evGW0@r2SCAN run on RbSrCl2Br (P4/mbm, tetragonal) finished: calculated direct band gap = 7.574 eV
BEEF-vdW run on Mn2Co4AlGe (R-3m) finished: density of electronic states g(E) within roughly 0.4 eV on either side of the Fermi level = 0.485 states/eV per atom, spin polarization near EF = 68.67 %, maximum local spin moment = 2.857 Bohr magnetons
PET-MAD-S 1.6 (machine-learned potential) run on IrGe4 (Ccce) (remark: doubtful: it relaxed to a cell whose proportions differ from the given one's by over 8%; without LO-TO splitting) finished: ω_max(Γ) = 217 cm^-1
vdW-DF2 run on In3Ga2PSb4 (Imm2, orthorhombic) finished: density of electronic states g(E) within roughly 0.4 eV on either side of the Fermi level = 0.080 states/eV per atom
r2SCAN meta-GGA run on Fe4Pt (I4/m), Co substituting for Pt, 1 in 5 finished: lattice constant a = 6.544 Å, cell parameter along the c axis = 2.908 Å, mean dopant–neighbour distance over the 14 closest atoms = 2.678 Å, relative change in mean atomic volume = -1.462 %
DFT (PBEsol) run on rhodium nickel tin germanide (Rh8Ni6SnGe) (Cmmm, orthorhombic) finished: compression modulus = 236 GPa
r2SCAN+rVV10 run on indium arsenide (InAs), Cl-on-As substitution, substitution level 1/16 finished: calculated energy of the lowest unoccupied state relative to the highest occupied state = 0.000 eV
HSE06 hybrid DFT run on (100) Ag2HgSiSe4 surface (I-42m, tetragonal), 8.8 Å thick film finished: avg. NN distance rNN = 2.379 Å, slab thickness between the outermost nuclei = 9.085 Å, min. internuclear distance = 2.230 Å